Computed values

rhombohedral P₂S₆Ti [R3], two-dimensional structure, 1 layer / PBEsol+DMFT / largest lasting moment of a d shell in the paramagnet 0.000 μB / largest instantaneous moment of a d shell 1.437 μB
(010)-oriented orthorhombic BiFrPb surface [Imm2], 7.2 Å film / PBEsol / calculated smallest direct gap 0.458 eV
tetragonal Ba₃Ge₂Te₆ [I4/mmm], neutral barium interstitial (Baᵢ), 33-atom cell, from the pure elements / MACE-MPA-0 (machine-learned potential) / formation energy -1.73 eV
(100)-oriented tetragonal AuNbRh surface [I4mm], 8.4 Å film / r2SCAN / density of states within about 0.2 eV of the Fermi level 0.790 states/eV per atom